Simulation summary

[rev-vdW-DF2] otherwise clean Si0.25Ge0.75(001)-2×1, band of the bend of SiH bonded to two Ge and Si (mixed with the bend of SiH bonded to three Ge; the higher in wavenumber of 2 such; one mode per cell) at the reacting site before the step H* + H* → H2(g) (at neighbouring atoms of two dimers in one row (Si-H and Si-H)), 2.5 nm² supercell: harm. freq. = 582 cm⁻¹
[RPBE//r2SCAN+rVV10] Cu2O(111) (initially clean) + 2.4 HCl(ads) per nm², removal of one surface atom as CuCl(g), surface unit cell of 1.24 nm² (remark: not checked against measurements; a rebuilt layer, which a real surface needn't reach; an upper bound): minimum removal energy over the sites sampled, any ligands coming from the surface = 2.22 eV
[r2SCAN+rVV10] scandium-doped rocksalt Zn0.67Mg0.33O, dopant site fraction 8.33%, compensating cation-vacancy site fraction 4.17%, zero stress, one Zn26Mg16Sc4O48 special quasirandom structure (SQS): Bader charge of Zn (average) = 1.32 e, Bader charge of Mg (average) = 1.75 e, Bader charge of Sc (average) = 2.06 e, Bader charge of O (average) = -1.47 e
[binary-encounter-Bethe (BEB) theory on G0W0 levels//ωB97X-D3(BJ)] gaseous Y(NH2)(OiPr)2, name: amidodiisopropoxoyttrium (remark: not checked against measurements): ⟨σ_ion v⟩ for Maxwellian electrons at kT_e = 2 eV = 8.3e-16 m³/s, ⟨σ_ion v⟩ for Maxwellian electrons at kT_e = 3 eV = 6.4e-15 m³/s, ⟨σ_ion v⟩ for Maxwellian electrons at kT_e = 5 eV = 4e-14 m³/s, ⟨σ_ion v⟩ for Maxwellian electrons at kT_e = 10 eV = 2e-13 m³/s